First-principles data

monoclinic Mn6Ge in C2/m by r²SCAN → bulk modulus K 85 GPa
monoclinic BaCaY2F10 in Cc by r²SCAN+rVV10 → bulk modulus K 91 GPa
KTiO(OH)3 in P213 by HSE → formation enthalpy -1.88 eV atom⁻¹
tetragonal Gd3Ni2B2N3 in I4/mmm by r²SCAN → bulk modulus K 181 GPa
VIn15P16 in I-43m by r²SCAN+rVV10 → formation enthalpy -0.34 eV atom⁻¹
orthorhombic SmTaON2 in P212121 by r²SCAN → formation enthalpy -2.21 eV atom⁻¹
tetragonal LiAgBeSiS4 in I-4, (301)-oriented surface by r²SCAN → surface energy 0.57 J m-2
orthorhombic MnNi in Pnma by r²SCAN → theoretical band gap 0.00 eV; vs observed: MnNi (L1_0, P4/mmm): band gap = 0 eV (a metal, no gap)
NaLaBe4N4 in I422 by HSE → net magnetic moment μ 0.00 μ_B/atom
triclinic MnGa3Nb11WO36 in P1 by r²SCAN → G-modulus 55 GPa, Young's modulus E 139 GPa
rhombohedral AlSiP in R3m by r²SCAN → atomic volume 20.5 Å³ per atom
orthorhombic LiCu2PS4 in Pmn21 by r²SCAN → mass per unit volume 3.40 g cm⁻³, energy above the lowest-energy combination of other phases -7 meV/atom, cohesive energy (E_coh) 3.69 eV atom⁻¹
cubic Ba4Al6O12Te in I-43m by r²SCAN+rVV10 → formation enthalpy -3.26 eV atom⁻¹
GdFe15InSi15O48 in P1 by HSEsol → maximum local moment m_max 6.85 Bohr magnetons, volume magnetization μ0M 0.04 T, energy of the lowest non-ferromagnetic order relative to the ferromagnetic state -2 meV per magnetic atom
trigonal Pb4Nb3Se6 in P31m, (0001)-oriented surface by r²SCAN+rVV10 → surface energy 0.25 J m-2
monoclinic SrCa2Ni3Ir3 in C2 by r²SCAN → G-modulus 55 GPa, Young's modulus E 146 GPa
rhombohedral HgSn13Se26 in R-3 by r²SCAN+rVV10 → formation enthalpy -0.40 eV atom⁻¹
MgZnAlO2(BO3) in Pmc21 by r²SCAN → mass per unit volume 4.23 g cm⁻³, energy above the lowest-energy combination of other phases 41 meV/atom, cohesive energy (E_coh) 5.71 eV atom⁻¹
monoclinic TlTiTaO6 in P21/c, (10-1)-oriented surface by r²SCAN+U → E_vac − E_VBM 7.07 eV
L12 Pt3Al, (111)-oriented surface by the study of adsorption in BEEF-vdW (on RPBE's structures) → BEEF-vdW ensemble uncertainty in the H adsorption energy 0.09 eV, standard deviation σ_BEEF of the binding energy of adsorbed OH 0.28 eV, σ_BEEF-vdW(ΔE_ads(H) − ΔE_ads(OH)) 0.33 eV
hexagonal TiTa2CN2 in P63mc by r²SCAN → atomic volume 10.4 Å³ per atom
orthorhombic TlPrF4 in Pnma by r²SCAN → G-modulus 23 GPa, Young's modulus E 61 GPa
rhombohedral PbGd8O13 in R-3m by r²SCAN → G-modulus 49 GPa, Young's modulus E 130 GPa
Co3SnBi in Pnma by r²SCAN+rVV10 → G-modulus 56 GPa, Young's modulus E 146 GPa
T2-MgAl2C2 in P-3m1 by the study of doping limits (r²SCAN, against HSE06's band edges) → lowest Fermi level attainable by p-type doping, referenced to the VBM -0.07 eV, n-type Fermi-level pinning position below the conduction band edge 0.25 eV, min(n-type doping limit below CBM, p-type doping limit above VBM) -0.07 eV
hexagonal Ca7Pt3 in P63mc by DFT-LDA → formation enthalpy -0.71 eV atom⁻¹
Mg3Rh2F12 in P-421m by r²SCAN → bulk modulus K 86 GPa
triclinic Ag7CmTiV7O8F32 in P1 by r²SCAN → atomic volume 13.0 Å³ per atom
orthorhombic TlIn7P8 in Fmm2 by r²SCAN+rVV10 → mass per unit volume 5.08 g cm⁻³, energy above the lowest-energy combination of other phases 28 meV/atom, cohesive energy (E_coh) 3.36 eV atom⁻¹
SrZrO3 in Pnma by r²SCAN → mass per unit volume 5.42 g cm⁻³, energy above the lowest-energy combination of other phases -38 meV/atom, cohesive energy (E_coh) 6.79 eV atom⁻¹; vs observed: density = 5.48 g/cm³
orthorhombic Ti2Ru3O10 in Cmmm by r²SCAN → net magnetic moment μ 0.00 μ_B/atom
Co2B in I4/mcm, (100) surface, slab: large by r²SCAN → adsorption energy E_ads of F at the r2SCAN level -1.49 eV